DFT (r2SCAN) run on amorphous Ga-Zn-O with Ga:Zn = 2:1, Ga atom (bonded to 4 O; 3.18 Å from the defect) at interstitial H (charge -1; as a hydroxyl; nearest metals Ga at 2.4 Å, Zn at 2.5 Å, Zn at 2.7 Å, Ga at 3.2 Å and Ga at 3.2 Å) (remark: such values missed their lab check; a learned potential made the glass; metals trap two of the electrons) finished: quadrupole coupling C_Q of ⁷¹Ga = -15.5 MHz, field-gradient asymmetry η = 0.12
LAK on r2SCAN geometries run on amorphous In-Ga-O with In:Ga = 1:2, Ga atom (bonded to 4 O; 3.18 Å from the defect) at interstitial H (charge +1; as a hydroxyl; nearest metals Ga at 2.5 Å, In at 2.9 Å, In at 2.9 Å, Ga at 3.0 Å and Ga at 3.2 Å) (remark: such values missed their lab check; a learned potential made the glass; the structure isn't a minimum in HSE06; the sign means little, as η is near 1) finished: quadrupole coupling C_Q of ⁷¹Ga = 17.5 MHz
LAK on r2SCAN geometries run on amorphous Ga2O3, Ga atom (bonded to 5 O; 3.66 Å from the defect) at an O vacancy (charge +2; the missing O was bonded to 3 Ga; nearest metals Ga at 1.6 Å, Ga at 2.1 Å, Ga at 2.2 Å, Ga at 3.1 Å and Ga at 3.3 Å) (remark: such values missed their lab check; a learned potential made the glass; includes a lasting rearrangement of the glass) finished: quadrupole coupling C_Q of ⁷¹Ga = 5.4 MHz
LAK on r2SCAN geometries run on amorphous In-Ga-O with In:Ga = 1:5, Ga atom (bonded to 5 O at 1.84 to 2.18 Å), undefected host, quenched structure no. 8 (remark: such values missed their lab check; a learned potential made the glass; the sign means little, as η is near 1) finished: quadrupole coupling C_Q of ⁷¹Ga = 17.2 MHz